Simulation summary

| Compound | Symmetry | System | Theory | Remark | Result |
|---|---|---|---|---|---|
| freestanding monolayer h-BN with Be substituted at the B site | - | - | HSE06 | depends on the cell's size; not checked against measurements | formation energy when neutral (from hcp Be and α-B) 3.97 eV |
| amorphous In-Ga oxide (In:Ga = 1:2) | - | In atom (with a share of the trapped electrons; neighbours O at 2.07, 2.08, 2.11 and 2.19 Å; nearest metal In at 3.15 Å; 3.18 Å from the defect) at interstitial H (charge -1; as a hydroxyl; nearest metals In at 2.4 Å, In at 2.7 Å, In at 2.7 Å, In at 2.8 Å and In at 3.0 Å) | r2SCAN ΔSCF | not checked against measurements; a learned potential made the glass; it may ionize in a larger cell; metals trap two of the electrons, and in HSE06 such forms are almost never as stable as charge +1; includes a lasting rearrangement of the glass; without the cell's charged background, about 0.2 eV higher per unit of positive charge | ΔE_B(In 3d) with respect to the pristine-film In average -0.22 eV |
| decomposition of surface-bound MoCl5 to surface-bound MoCl4 and chlorine adatom on Mo(110) | - | - | harmonic transition-state theory on rev-vdW-DF2 | this method missed its lab check on barriers; the path may rise further; it probably has a faster way to split; only an estimate, as no saddle converged; further bonds break past the saddle | log10 of the forward rate constant in s⁻¹ at 200 °C 12.5; log10 of the forward rate constant in s⁻¹ at 300 °C 12.5; log10 of the forward rate constant in s⁻¹ at 400 °C 12.4; log10 of the backward rate constant in site⁻¹ s⁻¹ at 300 °C and unit coverages 0.7; log10 of the probability of reaction per surface impingement from the gas at 300 °C 0.0 |
| (CH3)2NNH2(ad) → CH3N(CH2)NH2(ad) + H(ad) on EtCp/Ru(0001) (EtCp precoverage 1.9 × 10¹⁴ cm⁻²) | - | lateral cell area: 1.59 nm² | harmonic transition-state theory on RPBE//rev-vdW-DF2 | any barrier to entering the layer is left out; may be too fast, as any rise to the separated fragments isn't counted | base-10 logarithm of the reaction probability per incident gas molecule at 300 °C, if not blocked by the layer -17.1 |
| V_O-2H complex in a-InGaZnO with In:Ga:Zn = 5:1:6 | - | sample size 7 (sites that can act as electron traps), Fermi level at E_C | HSE06 | a learned potential made the glass; not checked against measurements | fraction of sites for which q = +2 is the stable charge state 100 % |
| α-aluminum(III) oxide | - | Ga-on-Al substitution (GaAl), charge +1, spin 1/2, about C1 symmetry, nucleus: Al with 6 O at 1.85 to 1.97 Å, 3.33 Å from the atom with the most spin | PBEsol on HSE06 geometries | the sign means little, as η is near 1 | e²qQ/h of ²⁷Al 1.80 MHz |
| wurtzite aluminium nitride | P6_3mc | Sn-on-Al substitution (SnAl), M_tot = 1 μ_B at q = 0, M_tot = 0 μ_B at q = -1 | r²SCAN | one charge is never the lowest (negative U); this method missed its lab check | (0/-) CTL above the VBM 3.81 eV; (0/-) CTL below the CBM 1.10 eV |
| SiO adsorbed on the Al/Ir-terminated IrAl(110) surface | - | - | optB88-vdW//rev-vdW-DF2 | the same calculation in rev-vdW-DF2 missed its lab check; a pose that displaces a surface atom is lower | chemisorption or physisorption energy (negative if bound) -2.66 eV; formation energy w.r.t. H2O(g) + SiH4(g) + H2(g) -1.43 eV |
| Si(100)-(2×1) with coadsorbed NH2 and H (one pair per dimer, all NH2 along one edge of the dimer row) | - | band of the scissor of NH2 bonded to Si (2 modes per cell) at the reacting site after the step N-H* + SiMe3(NMe2) → N-SiMe3* + HNMe2, A_cell = 1.2 nm² | PBEsol | the product may have lower forms | harmonic vibrational frequency (intensity-weighted average) 1501 1/cm |
| the reaction CHCC* → CH* + C2* on Al/Co-terminated CoAl(110) | - | - | harmonic transition-state theory on r2SCAN+rVV10//rev-vdW-DF2 | the same calculation in rev-vdW-DF2 missed its lab check on barriers; the program warned about an electronic state; the energy of spin polarization is rev-vdW-DF2's; the barrier may be too low, as DFT didn't follow the whole path; the slab's lower magnetic state isn't used | log10 of the backward rate constant in site⁻¹ s⁻¹ at 300 °C and unit coverages 5.4 |
| 4H-carborundum | P6_3mc | Al–C defect pair (Al_Si–C_i), 4H polytype, charge 0, Cs symmetry, local vibrational mode: the highest of 2, mainly a stretch of C-C | r²SCAN | - | wave number within the harmonic approximation 1802 1/cm; harmonic vibrational wavenumber after ¹²C → ¹³C isotopic substitution of the defect's C 1768 1/cm; harmonic LVM frequency ω with ¹³C instead of ¹²C at one neighbour 1.29 Å from the defect C atom 1768 1/cm |
| TiSi2 | Fddd | free-standing 0.44 nm diameter [010] nanowire, with a the shortest axis and c the longest, 9 atoms per repeat, as Ti3Si6 | PBEsol on rescaled r2SCAN geometries | partly reconstructed from the ideal cut | smeared DOS at E_F (Fermi level inside the gap) 0.0118 states/(eV atom) |